First-principles data

crystal & space group & system & method & result \\
\hline
Ba$_{3}$HfSe$_{5}$ & C2/c, #15 & - & r²SCAN & magnetic moment 0.0 μB per atom \\
Be$_{3}$NiO & P$\bar{4}$m2, #115 & - & r²SCAN & volume 8 Å³ per atom \\
half-Heusler BiLaPt & F$\bar{4}$3m, #216 & reaction: uptake_N2 & the RPA on a reaction (on r2SCAN's orbitals) & energy given off on taking up N2 by the RPA 0.60 eV per molecule \\
MnMo$_{4}$W$_{3}$ & Im$\bar{3}$m, #229 & - & r²SCAN & magnetic moment 0.3 μB per atom \\
La$_{3}$O$_{12}$V$_{4}$ & Pm, #6 & - & r²SCAN & density 5.99 g/cm³; energy above competing phases 39 meV/atom; cohesive energy 6.56 eV/atom \\
CaS$_{4}$Y$_{2}$ & Cmmm, #65 & - & r2SCAN+rVV10 & formation energy -2.3 eV per atom \\
TiVN2 & I41/amd & - & r2SCAN, quasi-harmonic to first order & mean linear thermal expansion at 300 K by r2SCAN 6.3 10⁻⁶/K; mean linear thermal expansion from 300 to 1000 K by r2SCAN 7.8 10⁻⁶/K; mean Grüneisen parameter at 300 K by r2SCAN 1.54; thermal pressure coefficient at 300 K by r2SCAN 5.13 MPa/K \\
Ca$_{4}$H$_{14}$Mg$_{3}$ & P$\bar{6}$2m, #189 & - & r²SCAN & bulk modulus 50 GPa \\
SrZr2NbN5 & Pbca & - & r²SCAN & formation energy -1.6 eV per atom \\
Ce$_{2}$H$_{6}$Y & I4/mmm, #139 & - & HSE06 & computed band gap 0.0 eV \\
BiGaO$_{5}$Zr & C2, #5 & - & r2SCAN+rVV10 & density 7.32 g/cm³; cohesive energy 5.72 eV/atom \\
PtSi2As4 & R-3 & - & r2SCAN+rVV10 & formation energy -0.3 eV per atom \\
Co6PtCu & Fm-3m & - & r²SCAN & formation energy 0.0 eV per atom \\
Al$_{5}$C$_{5}$V$_{2}$ & P6$_{3}$/mmc, #194 & - & r²SCAN & density 3.80 g/cm³; energy above competing phases 183 meV/atom; cohesive energy 5.62 eV/atom; states at Fermi level 0.22 per eV per atom \\
FeLaMnO$_{6}$Sr & R3, #146 & - & r2SCAN+U & density 6.21 g/cm³; energy above competing phases -18 meV/atom \\
N$_{2}$O$_{7}$Ru & P$\bar{4}$2$_{1}$m, #113 & - & r2SCAN+rVV10 & magnetic moment 0.0 μB per atom \\
Fe$_{8}$PdRh$_{3}$ & I4/mmm, #139 & - & r²SCAN & magnetic moment 2.3 μB per atom \\
AlB3O6 & C2/c & - & r²SCAN & bulk modulus 238 GPa \\
Al$_{3}$C$_{3}$Sc & Pnma, #62 & - & r²SCAN & magnetic moment 0.0 μB per atom \\
Bi$_{3}$O$_{4}$ & I4/mmm, #139 & - & r2SCAN+rVV10 & formation energy -1.1 eV per atom \\
Mo$_{2}$N$_{4}$V & Pnnm, #58 & - & r²SCAN & volume 10 Å³ per atom \\
RuSbTc$_{5}$ & P2$_{1}$/m, #11 & no spin & r²SCAN & density 11.34 g/cm³; cohesive energy 5.62 eV/atom; states at Fermi level 0.917 per eV per atom \\
K$_{4}$O$_{4}$Pb & P$\bar{1}$, #2 & - & r²SCAN & shear modulus 14 GPa; Young's modulus 37 GPa \\
AsMnTeY & Pmmn, #59 & - & r2SCAN+rVV10 & largest atomic moment 3.95 μB; magnetisation 0.00 T; lead of parallel spins over the best other order -413 meV per magnetic atom \\